Compound, System, Theory, Remark, Result
F-43m AlAs(110) on I-42d ZnSnAs2(110), -, r2SCAN+rVV10, -, work of separation 1.73 J/m2; shortest cross-interface distance d_min 2.45 Å; interface dipole potential step 0.00 eV
amorphous Hf₀.₉Zn₀.₁O₁.₆₃N₀.₁₈ on a GaN substrate, -, r2SCAN with hybrid band edges, a learned potential made the glass; this method failed a lab check: barrier for electrons, "conduction band offset (CBO, Hf₀.₉Zn₀.₁O₁.₆₃N₀.₁₈ relative to GaN) 1.347 eV"
NiSi(101)/Si(111) contact with N dopant atoms on interfacial Si sites, areal density 1.95 × 10¹⁴ cm⁻², HSE, another sort of site lies lower; an idealized interface; the same calculation in r2SCAN failed its lab check, n-type Schottky barrier Φ_Bn 0.81 eV; Schottky barrier height for holes 0.35 eV
MgAg(100) on AgIn₅Se₈(001), -, r2SCAN+rVV10, this method failed a lab check: work of separation, work of separation 1.38 J/m2
P63/mmc Ti2AlC(0001) on R-3m Ba3P2O8(0001), -, r2SCAN+rVV10, -, shortest film–substrate distance 2.10 Å; interface dipole barrier 5.72 eV
interface of Si₀.₃₇₅Ge₀.₅₃₁₂₅Sn₀.₀₉₃₇₅ with Sn₀.₀₃₁₂₅Ge₀.₉₆₈₇₅ on a (001) Ge substrate, -, HSE06 with spin–orbit coupling, -, CBM of Sn0.03125Ge0.96875 relative to Si0.375Ge0.53125Sn0.09375 0.037 eV; VBM of Si0.375Ge0.53125Sn0.09375 relative to Sn0.03125Ge0.96875 -0.206 eV; calculated band gap of Si₀.₃₇₅Ge₀.₅₃₁₂₅Sn₀.₀₉₃₇₅ 0.783 eV; calculated band gap of Sn0.03125Ge0.96875 0.614 eV
interstitial Cl at the Al₀.₂₅Ga₀.₇₅N/GaN(0001) interface, areal density 2.85 × 10¹⁴ cm⁻², HSE, a nearly equal site gives another shift, segregation energy E_seg from the GaN interior -0.08 eV; segregation energy E_seg from the Al₀.₂₅Ga₀.₇₅N interior -0.07 eV; partition energy in Al₀.₂₅Ga₀.₇₅N relative to GaN -0.01 eV; band offset shift (Al₀.₂₅Ga₀.₇₅N − GaN) 1.15 eV
"amorphous Al₂O₃ covered by crystalline IrTi, interfacial oxygen 2 nm⁻²", -, r²SCAN, a learned potential made the glass, "Φ_m,vac (separated metal slab) 3.935 eV; W_sep (unrelaxed) 3.768 J/m2"